MoRh3/ZnSe (001) Schottky contact by DFT (r2SCAN) → energy per unit interface area 1.49 J/m^2